Calculated properties

formula & system & theory & remark & result \\
\hline
clean rhodium (111) surface & reaction Et* → CH2=CH2* + H* (ligand's decomposition on a metal; following C2H6 → Et* + H), cell cross-section 0.99 nm² parallel to the surface & rev-vdW-DF2//r2SCAN+rVV10 & its electronic state is in doubt; r2SCAN+rVV10's magnetism here may be an artefact & ΔE‡ 0.38 eV; activation energy for the back reaction 0.63 eV \\
clean InN(0001)-2×2 with In adatoms & reaction Al(CH3)3(g) → Al(CH3)2* + CH3* (dissociative adsorption; Al(CH3)2 goes to the In rest atom and CH3 to the In adatom) at an adatom and the nearest rest atom (bare In and bare In), 1.30 nm² cell & rev-vdW-DF2//r2SCAN+rVV10 & r2SCAN+rVV10 missed its lab check on barriers & E_act, greatest rise from an energy minimum to a first-order saddle point 0.35 eV; reverse barrier from an intermediate 0.13 eV; overall activation energy, largest rise from any state to a later one 0.36 eV \\